DFT results

When a surface Mo atom (bonded to 10 Mo, and to O and N of the adsorbate; 1.1 Å below the adsorbate-free surface's top heavy atom; Mo-Mo 2.63 to 3.20 Å, Mo-adsorbate O 2.02 Å, Mo-adsorbate N 2.14 Å) beside intact adsorbed NO on Mo(110), with half a layer of O in threefold hollows (2×1) (coverage 0.89 per nm²) is calculated with r2SCAN ΔSCF on r2SCAN+rVV10 geometries (remark: a bond of the surface opens), the Mo 3d5/2 BE (vs. EF, one-point calibration to experiment) is 228.12 eV, the Mo 3d5/2 core-level shift with respect to the substrate line is 0.22 eV, the ΔBE_initial(Mo 3d5/2) vs. substrate peak is 0.28 eV and the final-state component of the Mo 3d5/2 CLS (referenced to the substrate line) is -0.06 eV.